Computed values

At the r2SCAN+rVV10 level, a free-standing TiO$_{2}$(001) thin film (rutile, P42/mnm, 10 cation layers) (2 by 2 cell, top and bottom faces each with 3 × (peroxidic O added) per 84 Å² cell) (remark: not checked against measurements; the k-mesh can miss a band edge) shows an electron affinity (from the bulk band edge, mean of both faces) of 4.85 eV.
According to DD-PBE0 on HSE06 geometries, the $\mathrm{N_{O}}$–$\mathrm{N_{O}}$ center in tetragonal rutile O$_{2}$Sn (charge state 0, spin S = 1, roughly C2h local symmetry) has a net spin on all the N atoms of 1.87 electrons, a net spin on all the O atoms of 0.16 electrons and a net spin on all the Sn atoms of -0.03 electrons.
At the HSE06 hybrid DFT level, the $\mathrm{S_{N}}$–$\mathrm{Mn_{Ga}}$ center in GaN (global-minimum configuration found for each charge state) (remark: not checked against measurements) shows a relaxation volume (charge 0) of 15.5 Å³, a slope of the formation energy with tensile biaxial strain in the (001) plane (charge 0) of -281 meV/%, a slope of the formation energy with tensile strain under uniaxial stress along [100] (charge 0, minimum over orientations) of -110 meV/% and a slope of the formation energy with tensile strain under uniaxial stress along [100] (charge 0, maximum over orientations) of -88 meV/%.
According to DD-r2SCAN, $\mathrm{H_{i}}$ in 2H-S$_{2}$W (P6$_{3}$/mmc) (net spin moment: 1 μB for charge 0, 0 μB for charge -1) (remark: such values missed their lab check) has a relaxation energy (charge 0, from the geometry of charge -1) of 0.10 eV, a Huang Rhys factor (charge 0, from the geometry of charge -1) of 4.9, an effective phonon energy (charge 0, along the 0/-1 configuration coordinate) of 21 meV, a relaxation energy (charge -1, from the geometry of charge 0) of 0.12 eV, a Huang Rhys factor (charge -1, from the geometry of charge 0) of 5.1 and an effective phonon energy (charge -1, along the 0/-1 configuration coordinate) of 23 meV.
According to RPBE//rev-vdW-DF2, the reaction Ir(EtCp)(chd)* → Ir(cyclo[CH2CHCHCHCHCH])(EtCp)* + H* on Ir(111) precovered with 1.2 (EtCp) per nm² (1.61 nm² cell, chd: 1,3-cyclohexadiene) (remark: the reactant is unbound in this method, so this means little) has an activation barrier from the adsorbed reactant of 0.22 eV.
According to rev-vdW-DF2, the reaction Ru(Me-amd)2(CO)2* → Ru(CH3NC(CH3)NCH2)(Me-amd)(CO)2* + H* on Ru(0001) precovered with 4.4 C2H5 per nm² (1.59 nm² cell, Me-amd: N,N'-dimethylacetamidinate) (remark: the layer rearranges into a higher form than its reference, and a lower one may exist; the search may have missed a lower arrangement of the layer) has a C-H distance in the transition state (breaking bond) of 1.49 Å, a magnitude of the transition state's imaginary frequency (rigid slab) of 974 cm-1, a net Bader charge on the adsorbate in the transition state of -1.26 e and a zero-point correction to the forward barrier of -0.17 eV.
At the r2SCAN ΔSCF on r2SCAN+rVV10 geometries level, an Al atom (bonded to 2 C and Cl, and to N of the surface) of intact adsorbed AlMe2Cl on a-Si$_{3}$N$_{4}$ carrying 4.3 F and 4.3 NH per square nanometre (surface coverage 0.86 nm⁻²) (remark: not checked against measurements; one small patch, and a learned potential made the glass; the surface is metastable, as it has a lower form) shows a core-level Al 2p3/2 binding-energy shift (relative to Al bonded to 2 C and Cl in gaseous AlMe2Cl) of -2.67 eV, an initial-state part of the Al 2p3/2 shift (relative to Al bonded to 2 C and Cl in gaseous AlMe2Cl) of -1.46 eV and a final-state (screening) part of the Al 2p3/2 shift (relative to Al bonded to 2 C and Cl in gaseous AlMe2Cl) of -1.21 eV.
According to r2SCAN meta-GGA, an O atom (bonded to 1 Ga and 2 Zn; 3.14 Å from the defect) at interstitial H (charge +1; as a hydroxyl; nearest metals Zn at 2.4 Å, Zn at 2.4 Å, Zn at 2.6 Å, Ga at 2.7 Å and Zn at 2.7 Å) in amorphous Ga-Zn mixed oxide with a molar Ga-to-Zn ratio of 1:1 (remark: such values missed their lab check; a learned potential made the glass; includes a lasting rearrangement of the glass) has a quadrupole coupling C_Q of ¹⁷O of 4.14 MHz and a field-gradient asymmetry η of 0.26.
At the TASK level, interstitial H near the interface of nitrided SiO2 on Si(110) (9.4 Å into the Si from interface 1, bonded to 2 Si at charge +1, bonded to 1 Si at charge -1) (remark: one site in one model; shallow levels aren't counted; its depth differs with its charge) shows a stable charge with the Fermi level at the VBM of Si of 1 e and a stable charge with the Fermi level at the CBM of Si of -1 e.
At the HSE06 hybrid DFT level, Ta on Hf's site next to a vacancy of Zr in HfZrO4 (Pc) (an ordered alloy, in its lowest form at each charge) (remark: not checked against measurements) shows a relaxation volume (charge -3, Fermi level at the valence band top) of 6.2 Å³, a relaxation volume (charge -3, Fermi level at the conduction band bottom) of 1.0 Å³, a slope of the formation energy with tensile biaxial strain in the (001) plane (charge -3, Fermi level at the valence band top) of -62 meV/% and a slope of the formation energy with tensile strain under uniaxial stress along [100] (charge -3, Fermi level at the valence band top) of 47 meV/%.
At the DD-RSH-CAM level, $\mathrm{Ir_{B}}$ in zincblende BP shows a distance from the Ir atom to its nearest neighbour, P (charge +2) of 2.18 Å, a displacement of the Ir atom from the lattice site (charge +2) of 0.08 Å, a distance from the Ir atom to its nearest neighbour, P (charge 0) of 2.15 Å, a displacement of the Ir atom from the lattice site (charge 0) of 0.28 Å, a distance from the Ir atom to its nearest neighbour, P (charge -1) of 2.17 Å and a displacement of the Ir atom from the lattice site (charge -1) of 0.28 Å.
At the optB88-vdW//rev-vdW-DF2 level, the splitting of surface-bound Si$_{3}$H$_{8}$ into surface-bound SiH$_{3}$SiH$_{2}$SiH$_{2}$ and one hydrogen adatom on the Si termination of C54-TiSi$_{2}$(111) precovered with N(CH$_{3}$)$_{2}$ at an areal density of 3.7 nm⁻² (1.36 nm² of surface per periodic cell) (remark: the same calculation in rev-vdW-DF2 missed its lab check on clean surfaces' barriers; an adsorbed state may be short-lived; it may split as it lands; the surface itself rearranges; the layer rearranges into a higher form than its reference, and a lower one may exist) shows an activation barrier from the adsorbed reactant of 1.16 eV.
According to ωB97M-V/C-PCM//B3LYP-D4, SiH(GeH$_{3}$)$_{2}$-H + NH$_{2}$O⁻ (aqueous Si-H cleavage, SiGe cluster model) (microsolvated by 3 extra waters, 1 mol/L etchant, associative route) (remark: this method missed its lab check) has a Gibbs energy of the reactant complex relative to the separated reactants (25 °C) of 28.1 kJ/mol, a Gibbs energy of the intermediate relative to the separated reactants (adduct, 25 °C) of -7.6 kJ/mol, a Gibbs energy of the second transition state relative to the separated reactants (Si-H breaks and 2 H transfers, 25 °C) of 67.4 kJ/mol and a Gibbs energy of the product complex relative to the separated reactants (25 °C) of -67.9 kJ/mol.
At the ωB97M-V//r2SCAN+rVV10 level, the reaction O-H* + In(acac)3 → O-In(acac)2* + Hacac (first ligand exchange) on OH-covered wurtzite ZnO(0001) with 5.6 bridging OH groups per nm² (cell cross-section 1.08 nm² parallel to the surface) (remark: not checked against measurements; the polar slab has an unscreened field) shows a reaction energy (from the separated reactants to the separated products) of -0.61 eV, a reaction energy (from the separated reactants to the separated products, at the best site found) of -0.83 eV, a reaction energy (from the separated reactants to the adsorbed products, before desorption) of -1.86 eV and a desorption energy of the gaseous product of 1.24 eV.
According to binary-encounter-Bethe (BEB) theory on G0W0 levels//ωB97X-D3(BJ), gaseous Bi(OH) (name: hydroxobismuth) (remark: this method missed its lab check) has a peak total electron-impact ionization cross section of 7.17 Å².
According to r2SCAN on HSE06 geometries, the $\mathrm{N_{O}}$–$\mathrm{N_{O}}$ center in m-O$_{2}$Zr (charge +2, spin 1, on the O site with 3 Zr at a mean 2.09 Å and the O site with 3 Zr at a mean 2.09 Å, about C1 symmetry, nucleus: N with 1 N at 1.26 Å and 2 Zr at 2.23 to 2.28 Å, part of the defect and with the most spin) (remark: the ground state is unsure; the sign means little, as η is near 1) has a quadrupole coupling eQVzz/h of ¹⁴N of 0.71 MHz.
According to HSE06 hybrid DFT, an N atom (bonded to 1 H at 1.01 Å and 3 Ga at 1.93 to 1.95 Å; bonded to the added H; 0.9 Å into the GaN from the interface at the N face (000-1) of GaN) at interstitial H (charge +1; 0.1 Å into the amorphous SiO2 from the interface at the N face (000-1) of GaN) in a stack of SiO$_{2}$/GaN system (polar GaN orientations) (remark: one small model of the interface) has an intrinsic-atomic-orbital (IAO) charge of N (ground state) of -0.82 e.
According to PBEsol ΔSCF on r2SCAN+rVV10 geometries, a C atom (in C4H12HfN2; bonded to 3 H and N; one of 4 alike) of the adsorbed product of the step O-H* + O-Hf(NMe2)3* → (O)2Hf(NMe2)2* + HNMe2 (earlier: Hf(NMe2)4 binds at O-H and loses NMe2 as HNMe2) on monoclinic HfO$_{2}$(001) hydroxylated to 7.6 bridged OH groups/nm² (surface coverage 0.95 nm⁻²) (remark: not checked against measurements; the product may have lower forms) has a core-level C 1s binding-energy shift (relative to C bonded to 3 H and N in gaseous Hf(NMe2)4, a mean over 8 such atoms) of -0.42 eV.
At the r2SCAN molecular dynamics level, the recoil ejection of Mo from the surface of Mo(110), with half a layer of O in threefold hollows (2×1) (kick along the outward normal to the Mo atom, which has 10 Mo-Mo and 2 Mo-O bonds to the surface and lies 1.12 Å below the highest atom, 1.12 nm² cell at 0 K, one trajectory after a recoil of 11.75 eV) shows a rise of the Mo (at 10.6 fs) of 0.50 Å, a rise of the Mo (at 23.12 fs) of 1.04 Å, a rise of the Mo (at 36.78 fs) of 1.57 Å, a rise of the Mo (at 49.12 fs) of 2.01 Å, a rise of the Mo (at 65.78 fs) of 2.54 Å and a rise of the Mo (at 83.78 fs) of 3.03 Å.
At the HSE06 on r2SCAN geometries level, an In atom (bonded to 5 O and 1 H; to 5 O without the defect; 2.10 Å from the defect) at interstitial H (charge -1; as H on metal; nearest metals In at 1.9 Å, In at 2.1 Å, Ga at 2.8 Å, In at 3.0 Å and Ga at 3.0 Å) in amorphous In-Ga-Zn oxide (In:Ga:Zn = 1:4:1) (remark: such values missed their lab check, which had only other elements; a learned potential made the glass; usually not the lowest form at this charge) shows a quadrupole coupling C_Q of ¹¹⁵In of 127 MHz.
At the DFT (PBEsol) level, $\mathrm{La_{C}}$ in 4H-CSi (polytype 4H, h site of the C sublattice, charge q = +3, relaxed geometry with off-site La) (remark: from a small supercell, whose images affect the defect strongly) shows a distance from La to Si (the 4th nearest Si among the neighbors of La and of its starting site) of 2.82 Å and a stretching force constant between La and Si (the 4th nearest Si among the neighbors of La and of its starting site) of 6.9 eV/Å².
At the transition-state theory on RPBE//r2SCAN+rVV10 level, the reaction O-H* + O-Al(OMe)2* → (O)2Al(OMe)* + MeOH (later ligand exchange; following O-H* + Al(OMe)3 → O-Al(OMe)2* + MeOH; the grafted Al is bonded to one O and two OH of the surface) on α-Al$_{2}$O$_{3}$(0001) hydroxylated to 15.3 bridging OH/nm² (calculated in a cell of 1.37 square nanometers) (remark: r2SCAN+rVV10 missed its lab check on barriers) shows a log10 of the rate constant of crossing the barrier in s⁻¹ (100 °C) of 9.3, a log10 of the rate constant of crossing the barrier in s⁻¹ (200 °C) of 10.1, a log10 of the rate constant of crossing the barrier in s⁻¹ (300 °C) of 10.7 and a log10 of the rate constant of crossing the barrier in s⁻¹ (400 °C) of 11.0.
According to HISS, an N dangling bond (backed by two Si) with Se in place of the N near the interface of SiO2 on Si3N4 (d$_{int}$ = 4.4 Å (in a-Si$_{3}$N$_{4}$, from interface #1)) (remark: one site in one model; not checked against measurements) has a passivation reaction energy (negative if exothermic) exchanging atoms with trigonal Se and N2 molecules (Fermi level at mid-gap of amorphous Si3N4) of -0.15 eV.
At the harmonic transition-state theory on RPBE//rev-vdW-DF2 level, the reaction SiH2Cl2* → SiHCl2* + H* on Si-terminated NiSi2(111) precovered with 5.2 CH2CHCH2 per nm² (1.15 nm² cell) (remark: the surface itself rearranges; the layer has a lower arrangement that the search missed; the barrier may be too high, as the path starts above the reactants' lowest state; the layer rearranges into a higher form than its reference, and a lower one may exist; the search may have missed a lower arrangement of the layer) shows a log10 of the backward rate constant in s⁻¹ (300 °C, per site at unit coverages) of -3.2.